Calculated properties

| crystal | space group | system | functional | remark | result |
|---|---|---|---|---|---|
| CdMgS₄Zn₂ | No. 121 | - | LDA | - | computed maximum bandgap in the neighbourhood of the Fermi energy 1.852 eV; computed occupied-unoccupied gap 1.852 eV |
| ZrPtGe | P63mc | Ga substituting for Ge, 1 in 12 | r²SCAN | - | substitutional energy -0.30 eV |
| corundum-type diindium trioxide | - | Li_In center, 6.25% Li | r²SCAN | - | M_tot per cell 2 Bohr magnetons; largest local spin magnetic moment μ_spin 0.208 Bohr magnetons |
| Al₁₀Au₂Mn | No. 12 | far pair | r²SCAN | - | DOS near EF (about ±0.4 eV) 0.373 states/eV per atom; DOS spin polarization near EF -28.34 %; M_tot per cell 2.379 Bohr magnetons; largest local spin magnetic moment μ_spin 2.706 Bohr magnetons |
| BaO₅PdTb₂ | No. 127 | - | GGA-PBEsol | - | magnetic moment per atom 1.33 μB per atom |
| gallium mononitride | - | (110)-oriented slab, about 8 Å thick, with Sc for the outermost Ga | vdW-DF3-opt1 | - | EA 2.74 eV |
| AsPt₁₀SbSc₂ | No. 139 | - | MACE-MPA-0 (machine-learned potential) | - | K0 174 GPa |
| FeHf₂In | No. 123 | - | WC | doubtful | average vF 2.242 10⁵ m/s |
| CaIn₂Pd₄ | - | (100)-oriented slab, about 8 Å thick (on the ordered crystal's own axes) | HISS | doubtful | DOS near EF (about ±0.2 eV) 0.339 states/eV per atom |
| vanadium digermanide(100) surface | No. 139 | 4.9 Å film | HSE | - | computed band gap 0.00 eV |
| C₂FeSc₂ | No. 12 | Ni_Fe center, 1 in 6 | GGA-PBEsol | - | DOS near EF (about ±0.4 eV) 0.627 states/eV per atom; DOS spin polarization near EF 4.18 %; M_tot per cell 2.423 Bohr magnetons; largest local spin magnetic moment μ_spin 0.614 Bohr magnetons |
| NiRb₂Sb₂(100) surface | No. 63 | 14.7 Å film | HSE | - | EA 2.30 eV |
| LiNaPo | No. 129 | Cd_Li center, 1 in 8 | PET-MAD-S 1.6 (machine-learned potential) | - | substitutional energy 1.47 eV |
| Pd₂Rh | No. 139 | Hf_Rh center, 1 in 9 | GGA-PBEsol | - | substitutional energy -3.88 eV |
| AgBi₂Cu₃O₆ | No. 14 | - | GGA-PBEsol | - | volume 13.6 Å³ per atom |
| Fe2Co | I4/mmm | (110) surface, 7.9 Å film | HSE | doubtful: the cells may be in different spin or electronic states, so their differences needn't come from the stated change | DOS near EF (about ±0.2 eV) 0.339 states/eV per atom; DOS spin polarization near EF -26.52 %; largest local spin magnetic moment μ_spin 3.266 Bohr magnetons |
| Ge₁₃SiSn₂ | No. 8 | Snᵢ⁰ center, 32-atom cell, from the pure elements | AM05 | doubtful: it includes the strain energy of another functional's geometry | formation energy 3.36 eV |
| D019 Ir₃Mo | - | Rh_Mo center, 1 in 6 | r2SCAN+SOC | - | DOS near EF (about ±0.4 eV) 0.743 states/eV per atom |
| Ag2HgI4 | I-42m | (101) surface, 17.0 Å film | PET-MAD-S 1.6 (machine-learned potential) | - | γ_surf 0.11 J/m^2 |
| AlGa₂Pd₄Sc(101̄0) surface | No. 166 | 5.1 Å film | HSE12 | - | work function Φ 4.23 eV |
| Fe₅ScTa₄(110) surface | No. 123 | 8.6 Å film | r²SCAN | - | DOS near EF (about ±0.2 eV) 0.830 states/eV per atom; DOS spin polarization near EF 5.12 %; largest local spin magnetic moment μ_spin 2.376 Bohr magnetons |
| Cd₈S₅SeTe₂ | No. 25 | Mn_Cd center (site 1 of 6), 1 in 16 | HSE | doubtful: it includes the strain energy of another functional's geometry | substitutional energy -0.54 eV |
| Ga4AlN2P3 | R3m | (11-20) surface, 5.4 Å film | optB88-vdW | - | EA 4.66 eV |
| Mo₂Te₈VW | No. 25 | P_Te center (site 3 of 4), 1 in 16 | PBEsol+DMFT | - | maximum long-time d-shell magnetic moment in the paramagnetic phase 0.666 Bohr magnetons; maximum equal-time d-shell moment 2.006 Bohr magnetons |
| NiRh₂Ti | No. 123 | Ni_Rh⁰ center, 32-atom cell, from the pure elements | GGA-PBEsol | - | formation energy 0.26 eV |
| Cu₂Na₃O₆Sb | No. 12 | Bi_Cu center, 1 in 6 | LDA+U | not the ground state | M_tot per cell 4 Bohr magnetons; largest local spin magnetic moment μ_spin 0.592 Bohr magnetons |
| Mn₂NbZr(110) surface | No. 225 | 4.4 Å film | HSE | - | DOS near EF (about ±0.2 eV) 0.645 states/eV per atom; DOS spin polarization near EF -14.40 %; largest local spin magnetic moment μ_spin 3.716 Bohr magnetons |
| La₄Po₃Te | No. 221 | - | rev-vdW-DF2 | - | DOS near EF (about ±0.4 eV) 0.598 states/eV per atom; frequency of the highest optical mode at Γ in the computed cell 133.2 cm⁻¹; ΔE_mix vs. Fm3̄m LaPo and Fm3̄m LaTe 5.982 meV/atom |
| Ni₂Pd₅(100) surface | No. 139 | 4.0 Å film | MEAM (force field) | - | γ_surf 1.70 J/m^2 |
| InAl4BAs6 | P3m1 | Sn substituting for In, 1 in 4 | HSE | - | substitutional energy 1.22 eV |
| AlHf₄P(100) surface | No. 97 | 16.3 Å film | LDA | - | work function Φ 2.99 eV |
| SrCuSn2 | Cmcm | (001) surface, 6.8 Å film | HSEsol | - | computed band gap 0.00 eV |